* Ca₄InGe₄ (C2/c), (100) slab, top layer a half-occupied layer of In, then Ca: DFT-r2SCAN outer atoms move out from slab middle (In) -0.30 Å